compound & symmetry & case & method & Voronoi spin population of the atom [electrons] \\
\hline
rutile TiO2 & P42/mnm & Os on Ti's site, charge +2, spin 1, about C2h symmetry, nucleus: Ti with 6 O at 1.92 to 2.01 Å, 3.6 Å from the atom with the most spin, mean of 2 alike & r²SCAN on HSE06 geometries & 0.013 \\